First-principles data

| Compound | Case | Theory | Density of states within about 0.4 eV of the Fermi level [states/eV per atom] |
|---|---|---|---|
| TaWS<sub>4</sub> | sulfur-site chlorine (next to 1 Ta and 2 W) in a sheet, Cl doping level: 12.5% | DFT (PBE) | 0.266 |